compound	symmetry	method	result
ScPtGaSi	#36	r²SCAN	electron occupation of the 4p subshell per gallium atom 2.4; EF-referenced center of mass of the occupied Ga 4p partial DOS -4.37 eV; electron occupation of the 3p subshell per silicon atom 2.9; EF-referenced center of mass of the occupied Si 3p partial DOS -4.66 eV
iron thioaluminate	#121	r²SCAN	electron occupation of the 3d subshell per iron atom 6.4; occupied Fe 3d band centre relative to the VBM -2.93 eV; electron occupation of the 3p subshell per aluminum atom 1.6; electron occupation of the 3p subshell per sulfur atom 4.8; occupied S 3p band centre relative to the VBM -3.56 eV
ordered RuGa0.2Al0.8	#123	r²SCAN	electron occupation of the 4d subshell per ruthenium atom 7.6; EF-referenced center of mass of the occupied Ru 4d partial DOS -2.12 eV; electron occupation of the 4s subshell per gallium atom 0.9; EF-referenced center of mass of the occupied Ga 4s partial DOS -7.46 eV; electron occupation of the 4p subshell per gallium atom 2.0; EF-referenced center of mass of the occupied Ga 4p partial DOS -3.92 eV
HoHP4O12	#14	r²SCAN	electron occupation of the 2p subshell per oxygen atom 5.0; occupied O 2p band centre relative to the VBM -2.83 eV